Calculated properties

Crystal, Symmetry, Method, Formation energy [eV atom⁻¹]
La4GeAsI2, P2/m, r2SCAN+rVV10, -1.48
Ca6Mg3Zn, P21/m, r²SCAN, -0.07
Sr6Au2Ga, Fmmm, r2SCAN+rVV10, -0.45
Ru3Se8, "R-3, #148", r²SCAN, -0.36